DFT results

| Crystal | System | Theory | Remark | Result |
|---|---|---|---|---|
| an interstitial O2 molecule in amorphous In-Ga-Zn oxide (In:Ga:Zn = 4:2:3) | at a site beside a void where it rests at charge 0 as a triplet O2 molecule, with O bonded to no metal, and O bonded to In at 2.59 Å, Fermi level at the conduction band minimum, against O2 gas | HSE06 (relaxed in HSE06) | a learned potential made the glass; not checked against measurements, and a related check on crystals missed; without dispersion; one site in one model; includes a lasting rearrangement of the glass | formation energy (charge -1) 0.20 eV |
| chlorine interstitial (Cl_i) in a-In-Ga-Zn-O with In:Ga:Zn = 2:3:1 | EF = E_CBM, with respect to ½Cl₂, site geometry at charge -1: chloride ion, d(Cl–Zn) = 2.39 Å, d(Cl–In) = 2.92 Å | HSE06 (relaxed in HSE06) | a learned potential made the glass; not checked against measurements; one site in one model | formation energy (charge -1) -1.25 eV |
| O vacancy near the SiO₂/Si₀.₇₅Ge₀.₂₅(110) interface, with Si₀.₇₅Ge₀.₂₅ strained to Si | in a-SiO₂, 3.4 Å from interface 2, site bonded to 2 Si, EF at the Si₀.₇₅Ge₀.₂₅ VBM, referenced to molecular O₂ | hybrid DFT (HSE06) | one site in one model; not checked against measurements | formation energy (charge +2) 5.98 eV; formation energy (charge 0) 5.13 eV |
| CH2C(C)CO adsorbed on Ru(10-15) | - | RPBE//rev-vdW-DF2 | the same calculation in rev-vdW-DF2 missed its lab check | formation energy (against CH4(g), H2O(g) and H2(g)) 5.63 eV |
| O_i in a-In-Zn-O (In:Zn = 5:1) | Fermi level at the CBM, chemical potential set by ½O₂, site forming a peroxide-type O–O dimer in the 0 charge state, with In neighbors at 2.16 and 2.24 Å from one atom and 2.16 and 2.28 Å from the other | HISS | a learned potential made the glass; not checked against measurements, and a related check on crystals missed; one site in one model | formation energy (charge 0) 0.50 eV |
| AlH(CH3)2Cl adsorbed on Al/Ni-terminated NiAl(110) | - | RPBE//rev-vdW-DF2 | the same calculation in rev-vdW-DF2 missed its lab check; some starts fell apart, so it may be short-lived | formation energy (against Al(s), CH4(g), HCl(g) and H2(g)) 0.31 eV |
| surface-bound Co(CH₃CH(CH₂)NC(CH₃)NCH(CH₃)CH₃) on CoSi (100), Co/Si-terminated | - | r2SCAN+rVV10//rev-vdW-DF2 | the same calculation in rev-vdW-DF2 missed its lab check; the energy of spin polarization is rev-vdW-DF2's; the slab's lower magnetic state isn't used | formation energy (against Co(s), CH4(g), NH3(g) and H2(g)) 6.60 eV |
| single Ir atom adsorbed on Ir(111) with 2.9 preadsorbed I atoms per nm² | A = 1.03 nm² | rev-vdW-DF2 | this method missed its lab check on clean surfaces | formation energy (against Ir(s)) 1.59 eV; change in adsorption energy from the clean surface (positive if weaker) -0.24 eV |
| Ni(cyclo[CCHCHCHCH])(CH2CHCH2) adsorbed on Ni/Si-terminated NiSi(111) | - | rev-vdW-DF2 | this method missed its lab check | formation energy (against Ni(s), CH4(g) and H2(g)) 7.15 eV |
| one added water molecule (whole or as two hydroxyls) in amorphous In-Ga oxide (In:Ga = 1:5) | at a site beside a void where it rests at charge 0 as two hydroxyls, with O bonded to Ga at 1.89 Å, In at 2.20 Å, Ga at 2.26 Å, and O bonded to Ga at 1.93 Å, Ga at 1.94 Å, Fermi level at the conduction band minimum, against water vapour | hybrid DFT (HSE06) | a learned potential made the glass; not checked against measurements, and a related check on crystals missed; without dispersion; one site in one model | formation energy (charge 0) -0.80 eV |
| CH₂CH₂OH adsorbed on the Ni(111) surface | - | rev-vdW-DF2 | this method missed its lab check | formation energy (against CH4(g), H2O(g) and H2(g)) 1.68 eV |
| SiI3 adsorbed on Si-terminated ZrSi2(021) (axes c < a < b) | - | rev-vdW-DF2 | this method missed its lab check; some starts fell apart, so it may be short-lived | formation energy (against HI(g), SiH4(g) and H2(g)) -3.58 eV |
| CH₂C on CO-precovered Rh(111) (6.0 CO/nm²) | A = 1.01 nm² | optB88-vdW//rev-vdW-DF2 | the same calculation in rev-vdW-DF2 missed its lab check on clean surfaces | formation energy (against CH4(g) and H2(g)) 1.61 eV; change in adsorption energy from the clean surface (positive if weaker) -0.03 eV |
| interstitial N₂ molecule in a-InZnO with In:Zn = 2:1 | site: beside a void, form at q = 0: N₂ molecule, metal bonds: Zn at 2.43 Å on the first N, none on the second N, EC − EF = 0 eV, reference: N₂(g) | HSE06 (relaxed in HSE06) | a learned potential made the glass; not checked against measurements; without dispersion; one site in one model | formation energy (charge 0) 1.97 eV |
| SiCl₂I surface species on a Mo₅Si₃(110) slab with silicon termination | - | r2SCAN+rVV10//rev-vdW-DF2 | the same calculation in rev-vdW-DF2 missed its lab check | formation energy (against HCl(g), SiH4(g), HI(g) and H2(g)) -3.46 eV |
| CH2CHCC adsorbed on Mo/N-terminated β-Mo2N(001) | - | r2SCAN+rVV10//rev-vdW-DF2 | the same calculation in rev-vdW-DF2 missed its lab check; the program warned about an electronic state | formation energy (against CH4(g) and H2(g)) 4.11 eV |
| Cp adsorbed on Si-terminated Mo3Si(110) | - | optB88-vdW//rev-vdW-DF2 | the same calculation in rev-vdW-DF2 missed its lab check | formation energy (against CH4(g) and H2(g)) 5.13 eV |
| SiN(ads) on Al₃Sc(111) with Al/Sc termination | - | r2SCAN+rVV10//rev-vdW-DF2 | the same calculation in rev-vdW-DF2 missed its lab check | formation energy (against NH3(g), SiH4(g) and H2(g)) -0.40 eV |
| SiOCH(CH₂N(CH₃)₂)(CH₃) surface species on (100)-oriented, Ni-terminated delta-Ni₂Si (axes chosen so that b < a < c) | - | r2SCAN+rVV10//rev-vdW-DF2 | the same calculation in rev-vdW-DF2 missed its lab check | formation energy (against CH4(g), NH3(g), H2O(g), SiH4(g) and H2(g)) 1.95 eV |
| Mo(acac)2 on Mo(321) | acac: acetylacetonate | RPBE//rev-vdW-DF2 | the same calculation in rev-vdW-DF2 missed its lab check | formation energy (against Mo(s), CH4(g), H2O(g) and H2(g)) 10.62 eV |
| SiCl₃ adsorbed on the W(110) surface | - | RPBE//rev-vdW-DF2 | the same calculation in rev-vdW-DF2 missed its lab check; some starts fell apart, so it may be short-lived | formation energy (against HCl(g), SiH4(g) and H2(g)) -3.15 eV |
| OH adsorbed on the Co(0001) surface | - | RPBE//rev-vdW-DF2 | the same calculation in rev-vdW-DF2 missed its lab check | formation energy (against H2O(g) and H2(g)) -0.05 eV |
| Pt(CH2) adsorbed on Pt(111) | - | RPBE//rev-vdW-DF2 | the same calculation in rev-vdW-DF2 missed its lab check | formation energy (against Pt(s), CH4(g) and H2(g)) 1.90 eV |
| SiH₂F(ads) on Ti₅Si₃(0001) with Si/Ti termination | - | r2SCAN+rVV10//rev-vdW-DF2 | the same calculation in rev-vdW-DF2 missed its lab check; run without spin, with rev-vdW-DF2's change with spin added; the program warned about an electronic state | formation energy (against HF(g), SiH4(g) and H2(g)) -3.40 eV |
| Cl dopant at the O site of amorphous In-Ga-O with cation ratio In:Ga = 1:1 | O site, d(O–Ga) = 1.88, 1.90 Å and d(O–In) = 2.18 Å in the pristine structure, EF = E_CBM, chemical potentials from ½Cl₂ and ½O₂ | HSE06 (relaxed in HSE06) | a learned potential made the glass; not checked against measurements; one site in one model; may include the glass's own relaxation | formation energy (charge +1) 2.47 eV; formation energy (charge -1) 3.96 eV |
| CHNH₂ surface species on a TaSi₂(101̄2) slab with silicon termination | - | RPBE//rev-vdW-DF2 | the same calculation in rev-vdW-DF2 missed its lab check; the surface itself rearranges | formation energy (against CH4(g), NH3(g) and H2(g)) 1.71 eV |
| Al(acac)(CH3) adsorbed on Al-terminated θ-CuAl2(001) | acac: acetylacetonate | optB88-vdW//rev-vdW-DF2 | the same calculation in rev-vdW-DF2 missed its lab check | formation energy (against Al(s), CH4(g), H2O(g) and H2(g)) 1.91 eV |
| SiCl₂I on Si-terminated tetragonal MoSi₂(112) | - | optB88-vdW//rev-vdW-DF2 | the same calculation in rev-vdW-DF2 missed its lab check; some starts fell apart, so it may be short-lived | formation energy (against HCl(g), SiH4(g), HI(g) and H2(g)) -3.68 eV |
| F_O in amorphous In-Ga-Zn-O (In:Ga:Zn = 2:1:1) | at an O site with original Zn–O bonds of 1.99 and 2.02 Å and In–O bonds of 2.15 and 2.17 Å, EF at the CBM, referenced to ½F₂ and ½O₂ | DD-PBE0 | a learned potential made the glass; not checked against measurements; one site in one model; includes a lasting rearrangement of the glass | formation energy (charge -1) -0.67 eV |
| H interstitial near the amorphous HfO₂/amorphous InGaZn₄O₇ interface | depth 1.1 Å from interface 1 into amorphous HfO₂, bonded to 1 O (charge +1), to 1 Hf + 1 Zn (charge -1), EF at VBM(a-InGaZn₄O₇), relative to gas-phase H₂ molecules | HISS | one site in one model; not checked against measurements | formation energy (charge +1) -3.53 eV |
| Cl_i in a-Ga-Zn-O (Ga:Zn = 1:5) | at a site where it relaxes in charge state -1 to a chloride ion with Cl–Zn bond lengths of 2.37, 2.41 and 2.81 Å, Fermi level at the CBM, relative to ½Cl₂ | hybrid DFT (HSE06) | a learned potential made the glass; not checked against measurements; one site in one model | formation energy (charge -1) -1.21 eV |
| CNH adsorbed on the Cu(111) surface | - | r2SCAN+rVV10//rev-vdW-DF2 | the same calculation in rev-vdW-DF2 missed its lab check | formation energy (against CH4(g), NH3(g) and H2(g)) 2.82 eV |